Q: What does r2SCAN+U+rVV10 shifted to the HSE06 gap give for cubic Fr2AgMoCl6 (space group Fm-3m, #225)?
A: The long-wavelength refractive index is 1.96, the high-frequency dielectric constant is 3.86, the optical constant n at 589 nm is 2.04, the Abbe value is 16, the direct absorption edge (α = 1 μm⁻¹) is 3.52 eV and the calculated energy difference ΔE (absorption onset minus band gap) is 0.71 eV.

Task: estimate the r²SCAN result for V4Mn5Al (space group P4/mmm).
Answer: calculated band gap 0.0 eV

Q: What does r²SCAN give for CrFeAs4 (space group P2/m)?
A: The occupation n_3d per Cr atom is 5.0, the Cr 3d-band center vs. EF (occupied states) is -1.84 eV, the occupation n_3d per Fe atom is 6.9, the Fe 3d-band center vs. EF (occupied states) is -1.73 eV, the occupation n_4s per As atom is 1.7 and the As 4s-band center vs. EF (occupied states) is -10.89 eV.

Q: What does r²SCAN give for hexagonal PbGa12O19 (space group P6_3/mmc, #194)?
A: The electron mass m* in the basal (ab) plane is 0.33 m_e and the effective electron mass in the c direction is 0.61 m_e.

Task: estimate the HSE result for tetragonal Ag2GaBO4 (space group I-4, #82).
Answer: calculated minimum direct energy gap 2.46 eV and calculated band gap in the presence of spin-orbit coupling 2.02 eV

Q: What does r²SCAN give for tetragonal CaCoRuC2 (space group I-4m2, #119)?
A: The formation energy per atom is 0.0 eV per atom.

Q: What does r²SCAN give for DyCuPb (space group P63mc)?
A: The volume-normalised absorption cross-section of a small spherical particle in water over 400–700 nm is 13 μm²/μm³ and the volume-normalised absorption cross-section of a small spherical particle in water over 700–1350 nm is 2.6 μm²/μm³.

Task: estimate the r2SCAN+rVV10 result for monoclinic Tl2BiP2S7 (space group C2/c, #15).
Answer: first-neighbor distance r(P–S) 1.98 Å, first-neighbor distance r(Bi–S) 2.77 Å and first-neighbor distance r(Tl–S) 3.09 Å

Task: estimate the r²SCAN result for tetragonal La2ZnAl (space group P4/mmm, #123).
Answer: reflectance (λ = 450 nm) 66 %, reflectance (λ = 550 nm) 60 %, reflectance (λ = 633 nm) 58 % and reflectance (λ = 650 nm) 59 %

Q: What does r2SCAN+rVV10 give for rhombohedral Y8SiAs3Te4 (space group R-3m, #166)?
A: The atomic volume is 27 Å³/atom.

Task: estimate the r²SCAN result for tetragonal Sc2AuSn (space group I4/mmm, #139).
Answer: volume-normalised absorption cross-section of a small spherical particle in water over 400–700 nm 15 μm²/μm³ and volume-normalised absorption cross-section of a small spherical particle in water over 700–1350 nm 9.9 μm²/μm³

Q: What does r²SCAN give for rhombohedral RbPd2O3 (space group R-3m, #166)?
A: The mean Bader atomic volume of rubidium is 25.1 Å^3, the mean Bader atomic volume of palladium is 17.2 Å^3 and the mean Bader atomic volume of oxygen is 12.6 Å^3.

Q: What does r2SCAN+rVV10 give for monoclinic Au3Bi4 (space group C2/m, #12)?
A: The density of states at the Fermi level with spin-orbit coupling is 0.45 per eV per atom.

Task: estimate the r2SCAN+rVV10 result for monoclinic KYGeSe4 (space group P2_1, #4).
Answer: occupation n_4p per Se atom 4.6 and centroid of the occupied Se 4p PDOS (E_VBM = 0) -1.86 eV

Q: What does r²SCAN give for YSc2Ru (space group P4/mmm)?
A: The CIELAB lightness is 76, the a* value is 0.00, the b* value is 2 and the CIELAB chroma is 2.

Q: What does r²SCAN give for hexagonal CaLaNi4Sn2 (space group P-6m2, #187)?
A: The plasma energy is 4.85 eV, the root mean square (RMS) electron velocity on the Fermi surface is 5.50 ×10⁵ m/s, the interconnect figure of merit ρλ is 12.3 ×10⁻¹⁶ Ω m², the lowest plasma frequency ωp is 2.74 eV, the max. plasma freq. is 5.61 eV and the resistivity–mean free path product along the best axis is 9.61 ×10⁻¹⁶ Ω m².